DFT results

compound	symmetry	system	functional	remark	energy cost of swapping two nearby atoms [eV]
Ga2GeO5	Cmcm	Ga and Ge on each other's sites, charge: 0	r2SCAN meta-GGA	-	0.26
wurtzite ZnSe	P63mc	Se and Zn on each other's sites, charge: 0	r2SCAN meta-GGA	ends as another defect, in which an exchanged atom lies far from the site that it was given	5.65
brownmillerite Al2Ca2O5	-	pair of Al_Ca and Ca_Al antisite defects, charge: 0	r2SCAN meta-GGA	-	3.37
monoclinic ordered AgTe0.5S1.5	Cc, no. 9	pair of Ag_Te and Te_Ag antisite defects, charge: 0	r2SCAN meta-GGA	-	1.96
α-CrPO4	-	pair of O_P and P_O antisite defects, charge: 0	r2SCAN+U	ends as another defect, in which an exchanged atom lies far from the site that it was given	11.47